Formula; Symmetry; System; Functional; Remark; Result
Fe5RhPt2; #156; -; DFT-r2SCAN; -; net moment 2.0 μB/atom
Cu2CdSiTe4; C2; -; DFT-HSE06; -; "onset of strong absorption (10 per μm) 2.118 eV; reflectance at 589 nm 30.98 %; refractive index at 589 nm 3.448; extinction coefficient at 589 nm 0.446; refractive index at 193 nm 1.919; extinction coefficient at 193 nm 2.143"
Ba2ZnS3; Pnma; +1.6% biaxial strain in the (001) plane, other dimensions held; DFT-HSE06; -; mean electron mass 0.56 m_e
In5As3S3; #25; -; DFT-HSE06; -; computed smallest direct gap 1.069 eV
CrNiF6; R-3; -2% biaxial strain in the (0001) plane; PET-OMat-S (machine-learned potential); -; volume 12 Å³/atom
Lu3ScSb4; #221; +3% uniaxial strain along [111]; DFT (LDA); -; computed band gap 0.0 eV
tetragonal CHN; -; -; HSE06+BSE; -; "binding energy of the lowest direct exciton 4.710 eV; energy of the lowest bright exciton 5.003 eV; refractive index at 589 nm with excitons 1.597"
Nb2Fe3Al; #123; -; PET-OMat-S (machine-learned potential); -; "shear modulus (Hill average) 73.40 GPa; Young's modulus (Hill average) 194.3 GPa; elastic constant C11 271.4 GPa; elastic constant C12 140.2 GPa; elastic constant C13 133.9 GPa; elastic constant C33 290.4 GPa"
C6H6F8O6; #15; -; rVV10; -; "shortest distance from C to its first shell of neighbours 1.258 Å; longest distance from C to its first shell of neighbours 1.378 Å"
Na2MgZrSeS3; #12; C2/m order with 44% unlike pairs; PET-OMAD-S (machine-learned potential); -; energy of formation -1.4 eV/atom
B2 CoFe; -; -; DFT (LDA); doubtful: it includes the strain energy of another functional's geometry; energy relative to the C2/m structure 87.44 meV/atom
AgNCO; #160; on the lattice of NaNCO; DFT (LDA); -; mean electron mass 0.65 m_e